First-principles data

| Compound | Symmetry | Case | Theory | Remark | Result |
|---|---|---|---|---|---|
| BeCdHgTe₃ | Cm | - | r²SCAN | without LO-TO splitting | top zone-centre optical mode 431 cm^-1 |
| TiMo₃CN₃ | P3m1 | - | SevenNet-l3i5 (machine-learned potential) | - | E_f -0.62 eV atom⁻¹ |
| TiNb₂B₆ | R3̄m | - | GGA-PBEsol | - | N(E) within ~0.2 eV of E_F 0.253 states/eV per atom; G_VRH 244.8 GPa; Young's modulus (Voigt–Reuss–Hill average) 573.7 GPa; second-order elastic constant C11 646.7 GPa; second-order elastic constant C12 101.7 GPa; second-order elastic constant C13 163.3 GPa |
| vacancy-ordered double perovskite Rb2SnBr6 | Fm-3m | +2.25% biaxial strain in the (001) plane | r²SCAN | - | volume 35.2 Å³/atom |